chlorine at the Σ9 (221)[1-10] symmetric tilt grain boundary in bcc tungsten (solute coverage of one atom per 0.90 nm²) was studied in DFT (r2SCAN) (remark: this method missed its lab check), where its segregation energy from a substitutional site in bulk W (negative if bound) (most stable site) equals -3.49 eV.